According to GGA-PBEsol, diffusion of the Mn_Ni-Vac_Ni complex in MnP-type nickel monosilicide [Pnma, #62] (path: the lowest for long-range travel) (remark: a rival form or path lies close; it may have changed its form; not checked against measurements) has a migration barrier at -2% biaxial strain in the (001) plane of 2.345 eV and a migration barrier at +2% biaxial strain in the (001) plane of 2.309 eV. According to r²SCAN, P_i diffusion in β-silicon nitride (path: the lowest for long-range travel along one line, charge +1) (remark: a rival form or path lies close; a doubtful electronic state; it may have changed its form; not checked against measurements) has a migration barrier at -2% biaxial strain in the (001) plane of 0.278 eV and a migration barrier at -1% strain under uniaxial stress along [100] in the most favourable orientation of 0.275 eV. At the r²SCAN level, N_i diffusion in o-hafnium oxide [Pca2_1, #29] (path: the lowest for long-range travel along one line, charge -3) (remark: depends on the cell's size; a rival form or path lies close; it may have changed its form; not checked against measurements) shows a migration barrier at -2% biaxial strain in the (001) plane of 1.159 eV. According to r²SCAN, Co_i diffusion in 4H-silicon carbide (path: the lowest for long-range travel within one plane, charge +1) (remark: the supercell may bias an open shell's anisotropy; it may have changed its form; not checked against measurements) has a migration barrier at -2% biaxial strain in the (001) plane of 1.940 eV. At the r²SCAN level, H_i diffusion in monoclinic zirconia [P2_1/c, #14] (path: the lowest for long-range travel within one plane, charge -1) (remark: it may have changed its form; not checked against measurements) shows a migration barrier at -2% biaxial strain in the (001) plane of 1.540 eV. According to r²SCAN, S_i diffusion in α-quartz silica [P3_221, #154] (path: the lowest for long-range travel along one line, charge -2) (remark: a rival form or path lies close; it may have changed its form; not checked against measurements) has a migration barrier at -2% biaxial strain in the (001) plane of 0.445 eV. According to r²SCAN, Cu_i diffusion in β-gallium oxide (path: the lowest for long-range travel along one line, charge +2) (remark: a rival form or path lies close; the supercell may bias an open shell's anisotropy; it may have changed its form; not checked against measurements) has a migration barrier at -2% biaxial strain in the (001) plane of 0.535 eV. At the r²SCAN level, Zn_i diffusion in A-type lanthanum oxide (path: the lowest for long-range travel within one plane, charge 0) (remark: it may have changed its form; not checked against measurements) shows a migration barrier at -2% biaxial strain in the (001) plane of 0.700 eV. At the r²SCAN level, Mg migration by the interstitial mechanism in theta-Al2O3 [C2/m] (path: the lowest for long-range travel along one line, charge +2) (remark: a rival form or path lies close; it may have changed its form; not checked against measurements) shows a migration barrier at -2% biaxial strain in the (001) plane of 0.962 eV.